Computed values

Zr₅FeSb₃ (101̄0) surface (P6₃/mcm, #193), 2 Sb termination above 2 Zr | r2SCAN meta-GGA | mean tensile surface stress (τ11 + τ22)/2: 2.4 N/m
ZrMnSi (100) surface (Pnma, #62), Zr termination above Mn | r2SCAN meta-GGA | mean tensile surface stress (τ11 + τ22)/2: 0.7 N/m
Ba2Sc2Bi2S (I4/mmm), (001) surface, ending in Ba over Bi | r2SCAN+rVV10 | mean tensile surface stress (τ11 + τ22)/2: 0.6 N/m
beta-lead(IV) oxide (110) surface, O termination above Pb₂O₂ | r2SCAN meta-GGA | mean tensile surface stress (τ11 + τ22)/2: 1.0 N/m
RuPSe (P21/c), (100) surface, ending in Se over Ru | r2SCAN meta-GGA | mean tensile surface stress (τ11 + τ22)/2: 1.3 N/m
rock salt tin(II) selenide (110) surface (Fm3̄m, #225), half a layer of SnSe termination above SnSe | r2SCAN+rVV10 | mean tensile surface stress (τ11 + τ22)/2: 0.1 N/m
Ti₆Al₂N (101̄0) surface (P3̄m1, #164), TiAl termination above 2 Ti | r2SCAN meta-GGA | mean tensile surface stress (τ11 + τ22)/2: 1.7 N/m
β-brass (CuZn) (Pm3̄m, #221), (110) surface, CuZn termination above CuZn | r2SCAN meta-GGA | mean tensile surface stress (τ11 + τ22)/2: 2.6 N/m
rock salt lanthanum phosphide (110) surface, LaP termination above LaP | r2SCAN+rVV10 | mean tensile surface stress (τ11 + τ22)/2: 1.0 N/m
LuCu2 (Imma), (011) surface, ending in LuCu over Cu | r2SCAN meta-GGA | mean tensile surface stress (τ11 + τ22)/2: 0.7 N/m
triclinic niobium trisulfide (100) surface, S termination above S and Nb | r2SCAN+rVV10 | mean tensile surface stress (τ11 + τ22)/2: 0.5 N/m
Y₂PdSi₃ (001) surface (Fmmm, #69), half a layer of Y termination above 2 Si | r2SCAN meta-GGA | mean tensile surface stress (τ11 + τ22)/2: 0.7 N/m